- GaN, rhodium interstitial (Rh<sub>i</sub>), charge state +1, S = 1, approximately C_3v symmetry: PBEsol on HSE06 geometries total spin population on the Ga atoms 0.13 electrons, total spin population on the N atoms 0.63 electrons, total spin population on the Rh atoms 1.24 electrons